First-principles data

DFT (r2SCAN) predicts that CsAlS2 (C2/c) (+1.6% uniaxial strain along [010]) has a volume per atom of 32 Å³ per atom.
DFT-LDA predicts that PbB2ZrS3O3 (P1) has a volume per atom of 16 Å³ per atom.